First-principles data

HSE06 with spin–orbit coupling predicts that hole transport in Cu2ZrTe3 (C2/m, No. 12) has a maximum power factor divided by relaxation time at 600 K with a Seebeck coefficient magnitude of at least 100 μV/K of 7.9 ×10¹⁰ W/(m K² s) and a maximum power factor divided by relaxation time at 900 K with a Seebeck coefficient magnitude of at least 100 μV/K of 15 ×10¹⁰ W/(m K² s). DFT (r2SCAN) gives Sr6GaN5 (P6_3/mcm, No. 193) (temperature: 600 K) a 50% thermal conductivity accumulation frequency at 100 nm grain size of 58 cm⁻¹ and a 90% thermal conductivity accumulation frequency at 100 nm grain size of 145 cm⁻¹. DFT (r2SCAN) predicts that SmOCl (samarium oxychloride) (P4/nmm, No. 129) has a specific isochoric heat capacity cv at T = 298 K of 0.322 kJ/(kg K). PBEsol with spin–orbit coupling predicts that Heusler Cu2HfAl (Fm-3m) has a maximum phonon energy of 36 meV.